DFT-HSE06 predicts that rhombohedral Sr2MgN6C6O6 (R-3, rhombohedral) has a calculated min. direct gap of 5.800 eV.